First-principles data

According to r²SCAN molecular dynamics, one impact of a neutral 15 eV Ar atom on bare a-InGaZnO4 surface (perpendicular impact, aimed 0.86 Å laterally from an O atom lying 2.0 Å beneath the top and 1.02 Å from a Zn atom 2.0 Å beneath the top, 0 K slab) (remark: not checked against measurements; one trajectory, not a mean; a learned potential made the glass) has an Ar reflection angle (from the surface normal) of 13 ° and an angular deflection of the scattered argon from its initial direction of 167 °.
According to r²SCAN molecular dynamics, one impact of a neutral 25 eV Ar atom on uncovered MgO(100) substrate (incident along the normal, on a line that passes 1.09 Å from O at the top and 1.11 Å from Mg at the top, slab at 0 K) (remark: not checked against measurements; one trajectory, not a mean) has an Ar reflection angle (from the surface normal) of 9 ° and an angular deflection of the scattered argon from its initial direction of 171 °.